| Compound | Space group | Case | Functional | Result |
|---|---|---|---|---|
| Cu3PtMg4 | P4/mmm | - | DFT-PBEsol | frequency of the lowest Γ-point optical mode (negative values denote imaginary frequencies) 34.72 cm-1 |
| MnNi2Li | Fm-3m | - | DFT-PBEsol | frequency of the lowest Γ-point optical mode (negative values denote imaginary frequencies) 202.3 cm-1 |
| Ca6CTeCl6 | P4/mmm | - | PET-OMat-S (machine-learned potential) | frequency of the lowest Γ-point optical mode (negative values denote imaginary frequencies) -148.0 cm-1 |
| In4B2Sb3As3 | P-4m2 | - | DFT-PBEsol | frequency of the lowest Γ-point optical mode (negative values denote imaginary frequencies) 25.18 cm-1 |
| HfCaS3 | R-3 | - | MACE-MPA-0 (machine-learned potential) | frequency of the lowest Γ-point optical mode (negative values denote imaginary frequencies) 63.60 cm-1 |
| nickeline (NiAs) | P63/mmc | +3% biaxial strain in the (10-10) plane | DFT (LDA) | frequency of the lowest Γ-point optical mode (negative values denote imaginary frequencies) 112.6 cm-1 |
| Hf6C | P-31m | - | DFT-PBEsol | frequency of the lowest Γ-point optical mode (negative values denote imaginary frequencies) 84.79 cm-1 |
| ZnCd2Se2Te | I-4m2 | - | DFT-PBEsol | frequency of the lowest Γ-point optical mode (negative values denote imaginary frequencies) 36.59 cm-1 |
| C8H16N2O8S2 | P-1 | at p = 4 GPa | rVV10 | frequency of the lowest Γ-point optical mode (negative values denote imaginary frequencies) 48.06 cm-1 |
| WFe5Si4 | P4/mmm | - | DFT-HSE06 | frequency of the lowest Γ-point optical mode (negative values denote imaginary frequencies) 81.05 cm-1 |
| Sc2AsSb | P4/mmm | - | MACE-MPA-0 (machine-learned potential) | frequency of the lowest Γ-point optical mode (negative values denote imaginary frequencies) 73.97 cm-1 |
| Sb2Al3PAs4 | Imm2 | - | PET-OMat-S (machine-learned potential) | frequency of the lowest Γ-point optical mode (negative values denote imaginary frequencies) -67.04 cm-1 |
| V7Sn | I4/mmm | - | MACE-MPA-0 (machine-learned potential) | frequency of the lowest Γ-point optical mode (negative values denote imaginary frequencies) 134.5 cm-1 |
| VCo4Ge | Pmc21 | - | PET-OMat-S (machine-learned potential) | frequency of the lowest Γ-point optical mode (negative values denote imaginary frequencies) 70.93 cm-1 |
| NiCu2Sn4 | C2/m | - | DFT-HSE06 | frequency of the lowest Γ-point optical mode (negative values denote imaginary frequencies) 71.94 cm-1 |
| Al2In5N3As4 | R3m | - | PET-OMAD-S (machine-learned potential) | frequency of the lowest Γ-point optical mode (negative values denote imaginary frequencies) 25.50 cm-1 |
| CdHgSeTe | P-4m2 | - | Stillinger-Weber (force field) | frequency of the lowest Γ-point optical mode (negative values denote imaginary frequencies) 42.88 cm-1 |
| Ca2La3YO8 | Amm2 | - | MACE-MPA-0 (machine-learned potential) | frequency of the lowest Γ-point optical mode (negative values denote imaginary frequencies) -209.3 cm-1 |
| ZrVS4 | I-4 | - | PET-OMat-S (machine-learned potential) | frequency of the lowest Γ-point optical mode (negative values denote imaginary frequencies) 63.17 cm-1 |
| MnIrCoGe | F-43m | - | DFT-PBEsol | frequency of the lowest Γ-point optical mode (negative values denote imaginary frequencies) 180.4 cm-1 |
| Ag3RbF6 | Cmmm | - | SevenNet-l3i5 (machine-learned potential) | frequency of the lowest Γ-point optical mode (negative values denote imaginary frequencies) -81.75 cm-1 |
| MgZnTe2O8 | P2 | - | DFT-PBEsol | frequency of the lowest Γ-point optical mode (negative values denote imaginary frequencies) 136.1 cm-1; direction-averaged optical dielectric constant 4.555; mean long-wavelength refractive index 2.134 |
| Al4Ir7CoMn4 | P-43m | - | SevenNet-0 (machine-learned potential) | frequency of the lowest Γ-point optical mode (negative values denote imaginary frequencies) 48.42 cm-1 |
| Ti4Ru | R-3m | - | SevenNet-0 (machine-learned potential) | frequency of the lowest Γ-point optical mode (negative values denote imaginary frequencies) 64.53 cm-1 |
| LaAuPb | P63mc | - | DFT-r2SCAN | frequency of the lowest Γ-point optical mode (negative values denote imaginary frequencies) 53.02 cm-1 |
| Mg2Hg3Te5 | R-3m | - | PET-OMAD-S (machine-learned potential) | frequency of the lowest Γ-point optical mode (negative values denote imaginary frequencies) -26.47 cm-1 |
| alpha-V2Mg2O7 | - | under uniaxial strain of -1% in the [010] direction | DFT-r2SCAN | frequency of the lowest Γ-point optical mode (negative values denote imaginary frequencies) 117.6 cm-1 |
| TaMnNi2 | P4/mmm | - | DFT-PBEsol | frequency of the lowest Γ-point optical mode (negative values denote imaginary frequencies) 155.6 cm-1 |
| BiGa3N4 | Pmm2 | - | GFN1-xTB (tight binding) | frequency of the lowest Γ-point optical mode (negative values denote imaginary frequencies) 59.97 cm-1 |
| C4H7I2NS2 | Cc | at p = 2.5 GPa | rVV10 | frequency of the lowest Γ-point optical mode (negative values denote imaginary frequencies) 42.23 cm-1 |
| Al4Co2NbTa | P-4m2 | - | PET-OMat-S (machine-learned potential) | frequency of the lowest Γ-point optical mode (negative values denote imaginary frequencies) 97.05 cm-1 |
| Ir4Hf8As3P | Cm | - | PET-OMat-S (machine-learned potential) | frequency of the lowest Γ-point optical mode (negative values denote imaginary frequencies) 71.99 cm-1 |